{"compound": "triclinic Fe₃(AsO₄)₂(OH)₂", "space_group": "P1̄, no. 2", "method": "r2SCAN+U", "largest local moment [μB]": 3.96, "μ_0M_s [T]": 0.00, "energy by which FM order is favored over the best competing order [meV per magnetic atom]": -19}
{"compound": "orthorhombic NaV₂F₇", "space_group": "Imma, no. 74", "method": "r2SCAN+U+rVV10", "density [g/cm³]": 3.02, "energy relative to the most stable decomposition products [meV/atom]": 47}
{"compound": "elpasolite Rb₂KYF₆", "space_group": "Fm3̄m, no. 225", "method": "HSE06 hybrid DFT", "calculated electronic band gap [eV]": 8.2}
{"compound": "monoclinic TlCu(SO₄)(OH)", "space_group": "P2₁/m, no. 11", "method": "r2SCAN+rVV10", "magnetic moment [Bohr magnetons per atom]": 0.0}